Formula	Case	Functional	Remark	Result
non-crystalline In-Zn oxide of metal composition In:Zn = 1:3	Zn atom (bonded to 4 O at 1.90 to 2.03 Å) (the 2nd highest in coupling of 4 such), pristine, quenched model 5	r²SCAN with semicore states	such values missed their lab check; a learned potential made the glass	zinc-67 quadrupolar coupling C_Q -19.8 MHz
non-crystalline In-Zn oxide of metal composition In:Zn = 5:1	Zn atom (bonded to 4 O at 1.89 to 2.12 Å), pristine, quenched model 5	r²SCAN with semicore states	such values missed their lab check; a learned potential made the glass; the sign means little, as η is near 1	zinc-67 quadrupolar coupling C_Q -16.0 MHz
amorphous In-Ga-Zn-O (In:Ga:Zn = 1:4:1)	Zn atom (bonded to 4 O; 3.55 Å from the defect) at an O vacancy (charge +2; the missing O was bonded to 1 In, 1 Ga and 1 Zn; nearest metals Ga at 2.0 Å, Zn at 2.3 Å, In at 2.8 Å, Ga at 3.1 Å and Zn at 3.1 Å)	HSE06 on r²SCAN geometries	such values missed their lab check; a learned potential made the glass; includes a lasting rearrangement of the glass; the sign means little, as η is near 1	zinc-67 quadrupolar coupling C_Q -20.9 MHz
amorphous In-Zn oxide (In:Zn = 1:2)	Zn atom (bonded to 3 O and 1 H; to 4 O without the defect; 1.80 Å from the defect) at an O vacancy holding two H (charge 0; as two H on metals; the missing O was bonded to 1 In and 3 Zn; nearest metals Zn at 1.9 Å, Zn at 2.0 Å, In at 2.1 Å, Zn at 2.7 Å and Zn at 2.9 Å)	LAK on r²SCAN geometries	such values missed their lab check; a learned potential made the glass	zinc-67 quadrupolar coupling C_Q -28.5 MHz
amorphous In-Ga-Zn-O (In:Ga:Zn = 10:1:1)	Zn atom (bonded to 4 O; 3.82 Å from the defect) at an O vacancy (charge 0; the missing O was bonded to 3 In and 1 Ga; nearest metals Ga at 1.5 Å, In at 2.2 Å, In at 2.2 Å, In at 2.8 Å and In at 3.6 Å)	LAK on r²SCAN geometries	such values missed their lab check; a learned potential made the glass; the structure isn't a minimum in HSE06; includes a lasting rearrangement of the glass	zinc-67 quadrupolar coupling C_Q 26.3 MHz
amorphous In-Ga-Zn-O (In:Ga:Zn = 5:1:3)	Zn atom (bonded to 4 O; 2.86 Å from the defect) at an O vacancy holding one H (charge +1; as H on metal; the missing O was bonded to 2 In and 2 Zn; nearest metals Zn at 1.8 Å, In at 2.2 Å, In at 2.2 Å, Zn at 2.9 Å and Zn at 3.5 Å)	LAK on r²SCAN geometries	such values missed their lab check; a learned potential made the glass	zinc-67 quadrupolar coupling C_Q 21.5 MHz
non-crystalline Ga-Zn oxide of metal composition Ga:Zn = 1:5	Zn atom (bonded to 4 O at 1.94 to 2.03 Å) (the higher in coupling of 2 such), pristine, quenched model 5	r²SCAN with semicore states	such values missed their lab check; a learned potential made the glass	zinc-67 quadrupolar coupling C_Q 24.9 MHz
non-crystalline In-Zn oxide of metal composition In:Zn = 2:1	Zn atom (bonded to 4 O; 2.20 Å from the defect) at an O vacancy holding one H (charge +1; as H on metal; the missing O was bonded to 2 In and 2 Zn; nearest metals Zn at 2.2 Å, Zn at 2.3 Å, In at 2.3 Å, In at 2.6 Å and In at 3.0 Å)	HSE06 on r²SCAN geometries	such values missed their lab check; a learned potential made the glass	zinc-67 quadrupolar coupling C_Q 25.5 MHz
non-crystalline Ga-Zn oxide of metal composition Ga:Zn = 2:1	Zn atom (bonded to 4 O; 3.70 Å from the defect) at an O vacancy (charge +2; the missing O was bonded to 2 Ga and 1 Zn; nearest metals Ga at 2.0 Å, Ga at 2.4 Å, Zn at 2.9 Å, Ga at 3.0 Å and Zn at 3.7 Å)	r2SCAN	such values missed their lab check; a learned potential made the glass; includes a lasting rearrangement of the glass	zinc-67 quadrupolar coupling C_Q 23.5 MHz; η (EFG) 0.08
non-crystalline Ga-Zn oxide of metal composition Ga:Zn = 1:2	Zn atom (bonded to 4 O; 3.88 Å from the defect) at interstitial H (charge -1; as H on metal; nearest metals Zn at 1.6 Å, Zn at 1.8 Å, Ga at 3.2 Å, Ga at 3.4 Å and Zn at 3.5 Å)	LAK on r²SCAN geometries	such values missed their lab check; a learned potential made the glass; usually not the lowest form at this charge; includes a lasting rearrangement of the glass; the sign means little, as η is near 1	zinc-67 quadrupolar coupling C_Q 11.6 MHz
non-crystalline In-Zn oxide of metal composition In:Zn = 1:1	Zn atom (bonded to 4 O; 2.64 Å from the defect) at interstitial H (charge -1; as a hydroxyl; nearest metals Zn at 2.4 Å, Zn at 2.5 Å, Zn at 2.6 Å, Zn at 2.8 Å and In at 3.3 Å)	LAK on r²SCAN geometries	such values missed their lab check; a learned potential made the glass; it may ionize in a larger cell; metals trap two of the electrons, and in HSE06 such forms are almost never as stable as charge +1; the sign means little, as η is near 1	zinc-67 quadrupolar coupling C_Q 14.0 MHz
non-crystalline Ga-Zn oxide of metal composition Ga:Zn = 1:1	Zn atom (bonded to 3 O and 1 H; to 4 O without the defect; 1.81 Å from the defect) at an O vacancy holding two H (charge 0; as two H on metals; the missing O was bonded to 2 Ga and 1 Zn; nearest metals Ga at 1.8 Å, Ga at 2.1 Å, Zn at 2.1 Å, Ga at 3.5 Å and Zn at 3.7 Å)	r2SCAN	such values missed their lab check; a learned potential made the glass	zinc-67 quadrupolar coupling C_Q 24.5 MHz; η (EFG) 0.24